Simulation summary

rhombohedral TaRh3 intermetallic in R-3m, rhombohedral / r2SCAN / 5d orbital population per Ta atom (occupied states) 3.8 / occupied Ta 5d band center relative to the Fermi level -3.16 eV / 4d orbital population per Rh atom (occupied states) 8.2 / occupied Rh 4d band center relative to the Fermi level -3.06 eV
rhombohedral Zr5Al2C3 (zirconium aluminum carbide) in R-3m, rhombohedral / r2SCAN / real part of the dielectric constant at a wavelength of 633 nm 3.6 / imaginary part of the dielectric function at 633 nm 14
orthorhombic In2VBr4 (indium vanadium bromide) in Pbam, orthorhombic / r2SCAN+U+rVV10 / onset of opposite-spin states below the top of the valence band 0.60 eV / absolute difference between majority- and minority-spin CBM energies 0.07 eV
MoPd4Pt4 in I4/mmm / r2SCAN / interband imaginary permittivity ε″ at 3 eV 15 / interband imaginary permittivity ε″ at 5 eV 5.3